Formula; Symmetry; System; Functional; Remark; Result
PtCoGe₂; P2₁/m; Au_Co defect, 1 in 8; vdW-DF2; doubtful: it includes the strain energy of another functional's geometry; substitution energy 1.23 eV
Nb₂ScMgN₄; P2/m; neutral Sc_Mg defect, 32-atom cell; r2SCAN; -; density of states within about 0.4 eV of the Fermi level 0.307 states/eV per atom
AlZn₃Sc₄; R3̄m; neutral Sc_Zn defect (site 1 of 2), 32-atom cell, from the pure elements; PBEsol; -; defect formation energy 1.94 eV
Pd₅Hf₃; P4/mmm; -; r2SCAN+D3(BJ)-ATM; -; density of states within about 0.2 eV of the Fermi level 0.468 states/eV per atom